Calculated properties

Task: estimate the r²SCAN result for TeSeO4 (space group Ima2).
Answer: magnetization M 0.0 μB/atom

Q: What does r²SCAN give for orthorhombic Ag₂BaS₄Si(100) (space group I222) (remark: perhaps lowered by a distortion)?
A: The surface formation energy is 0.4 J m-2.

Task: estimate the r²SCAN result for the (100) surface of ZrSnO4 (space group Cmmm).
Answer: ionisation energy 7.7 eV

Q: What does r²SCAN give for Zr3Ti2Si3 (space group P63/mcm)?
A: The shear elastic modulus is 97 GPa and the Young's modulus E is 236 GPa.